Ta₃W₃Ti₂ (Immm), at 16 GPa; r²SCAN; longest distance from Ti to its first shell of neighbours: 3.215 Å; change in volume: -6.579 %